First-principles data

RPBE run on isolated O_ad on θ-TaN(0001) (clean, Ta termination) (remark: the same calculation in r2SCAN+rVV10 missed its lab check on barriers) finished: adatom migration barrier for hopping in the most favourable direction = 0.850 eV
r2SCAN+rVV10 run on Mo/Mo(1 ML)/Ta(110) with the overlayer pseudomorphic, single adatom (remark: not checked against measurements; the added element's arrangement is assumed) finished: adatom migration barrier for hopping in the most favourable direction = 0.672 eV, Ea for exchange with a surface atom = 1.330 eV
RPBE run on W/W(1 ML)/Ru(0001) with the overlayer pseudomorphic, single adatom (remark: not checked against measurements; the added element's arrangement is assumed) finished: adatom migration barrier for hopping in the most favourable direction = 0.252 eV
PBEsol run on a single Ru adatom on Cu(100) with Au in a quarter of its top layer (remark: not checked against measurements; the adatom is metastable, as it's lower once it enters or rearranges the surface; the added element's arrangement is assumed) finished: adatom migration barrier for hopping in the most favourable direction = 0.775 eV, Ea for exchange with a surface atom = 0.378 eV
RPBE run on single rhodium adatom on rhodium (111) with zirconium on a quarter of the top-layer lattice sites (remark: not checked against measurements; the added element's arrangement is assumed) finished: adatom migration barrier for hopping in the most favourable direction = 0.279 eV
r2SCAN+rVV10 run on single molybdenum adatom on molybdenum (110) with platinum on a quarter of the top-layer lattice sites (remark: not checked against measurements; the added element's arrangement is assumed) finished: adatom migration barrier for hopping in the most favourable direction = 0.975 eV, Ea for exchange with a surface atom = 1.144 eV
RPBE run on single cobalt adatom on cobalt (0001) with gold on a quarter of the top-layer lattice sites (remark: not checked against measurements; the added element's arrangement is assumed) finished: adatom migration barrier for hopping in the most favourable direction = 0.688 eV
r2SCAN+rVV10 run on Ru/Mo(2 ML)/W(110) (single adatom, pseudomorphic film) (remark: not checked against measurements; the added element's arrangement is assumed) finished: adatom migration barrier for hopping in the most favourable direction = 0.735 eV
PBEsol run on a single Co adatom on Ag(111) (remark: the same calculation in r2SCAN+rVV10 missed its lab check on barriers) finished: adatom migration barrier for hopping in the most favourable direction = 0.071 eV
r2SCAN+rVV10 run on single Cr adatom on monolayer MoS2 (remark: this method missed its lab check on barriers) finished: adatom migration barrier for hopping in the most favourable direction = 0.259 eV
r2SCAN+rVV10 run on a single Ir adatom on two layers of pseudomorphic Cu on Ir(111) (remark: not checked against measurements; the adatom is metastable, as it's lower once it enters or rearranges the surface; it's partly embedded in the top layer; the program warned about an electronic state; the added element's arrangement is assumed) finished: adatom migration barrier for hopping in the most favourable direction = 0.477 eV, Ea for exchange with a surface atom = 0.032 eV
PBEsol run on a single Rh adatom on bare MgO(100) (remark: the same calculation in r2SCAN+rVV10 missed its lab check on barriers) finished: adatom migration barrier for hopping in the most favourable direction = 0.128 eV